{"compound": "one Ag atom adsorbed on 4% biaxially tensile-strained free-standing pristine monolayer 1H-WSe2", "system": "where it lands", "method": "r2SCAN+rVV10", "Bader charge of Ag [e]": 0.15, "Hirshfeld moment of Ag [μB]": 0.50, "net spin moment [μB]": 1, "shortest Ag-Se distance [Å]": 2.86}